DFT results

| Formula | Case | Theory | Remark | SH binding energy in the n-type limit (εF at the CBM of amorphous InGaZnO4, isolated-radical reference, positive means bound) [eV] |
|---|---|---|---|---|
| vacant O site with SH introduced, near the interface of amorphous Al2O3 on amorphous InGaZnO4 | 0.6 Å deep in a-Al2O3, measured from interface 1 | DFT (r2SCAN) | one site in one model; a lower structure may be missing; the passivant doesn't stay bonded at the defect; includes a wider rearrangement of the stack; not checked against measurements | 0.87 |